Calculated properties

H-covered Si(001)-2×1 with unrebonded SB steps, reaction PH3(g) + H* → PH2* + H2(g) (exchange with a surface group; the two bonds swap partners) at a surface Si atom at a step's edge, 4.73 nm² cell by RPBE//r2SCAN+rVV10 (remark: not checked against measurements) => adsorption energy of the reactant before it reacts (negative values mean binding) 0.12 eV, reaction energy from separated reactants to separated products 0.29 eV, energy of the adsorbed products relative to the separated reactants, before desorption 0.38 eV, energy of desorption of the gaseous product -0.09 eV